DFT results

ωB97M-V/SMD//B3LYP-D4 gives the intermediate in the aqueous cleavage of the Si-O bond of Si(OH)-O at a corner of the cube Si8O12, whose other corners bear H (a cluster model of SiO2) by HF2⁻ (3 further explicit waters, etchant at 1 mol/L, associative path; at this point: adduct) a Wiberg bond index of the newly formed Si–F bond of 0.46. ωB97M-V/SMD//B3LYP-D4 gives the intermediate in the aqueous cleavage of the Si-F bond of Si(SiH3)3-F (a cluster model of silicon after a halogen's etch) by water (6 further explicit waters, in pure water, associative path; at this point: adduct) a Wiberg bond index of the Si–F bond to the leaving group of 0.37, an IAO charge on the central Si atom of 0.58 e, a partial charge on the leaving fluorine from intrinsic atomic orbital analysis of -0.68 e and a Wiberg bond index of the newly formed Si–O bond of 0.42.